First-principles data

## the reaction Cu(Me-amd)* → Cu(CH3NC(CH3)NCH2)* + H* on Al-terminated θ-CuAl2(001) precovered with 16.4 H per nm², 1.46 nm² cell, Me-amd: N,N'-dimethylacetamidinate
RPBE//rev-vdW-DF2 results
remark: the surface itself rearranges; the layer rearranges into a higher form than its reference, and a lower one may exist; an adsorbed state may be short-lived; it may split as it lands; the barrier may be too high, as the path starts above the reactants' lowest state; the search may have missed a lower arrangement of the layer; may include a further rebuilding of the surface
Ea from the adsorbed reactant: 2.07 eV

## Ru(0001) slab with a single H-for-Ru substitution at 4.2 Å depth, H at the vacancy edge, cost of creating the vacancy included
rev-vdW-DF2 results
H height above the topmost atoms of the clean surface: -4.91 angstrom
Δr(H) relative to the lattice site: 1.37 angstrom
closest hydrogen–ruthenium contact distance: 1.96 angstrom
Bader charge of the hydrogen atom: -0.14 e
maximum displacement of the host atoms: 0.05 angstrom

## clean monoclinic ZrO2(001), ordered monolayer of the phosphonic acid C10H6F17O3P (R-PO(OH)2 → RPO3H* + H*, R = 1H,1H,2H,2H-perfluorodecyl, H* on a surface anion)
BEEF-vdW on rev-vdW-DF2 geometries results
remark: not checked against measurements; the surface may rebuild to a lower form; a small difference, which magnifies errors; at one density or more, protons moved, so the layer isn't quite the equation's product; at one density or more, includes a rearrangement of the surface
energy change per molecule added on taking the packing density from 2.48 to 3.73 per nm² (negative if energy is released): -3.1 eV

## β-Si3N4(0001) with 6.0 NH2/nm² and 6.0 NH/nm², band of the Mo-N stretch of N bonded to Mo and Si (mixed with the twist of NH2 bonded to two Si; Si-N stretch of N bonded to Mo and Si; one mode per cell) at the reacting site after the step N-MoF5* + N2H4 → N-MoF4(NHNH2)* + HF (earlier: MoF6 binds at N-H and loses F as HF; one surface proton had also moved), A_cell = 1.5 nm²
rev-vdW-DF2 results
remark: such values missed their lab check in r2SCAN+rVV10; the product may have lower forms
vibrational frequency in the harmonic approximation: 1065 cm^-1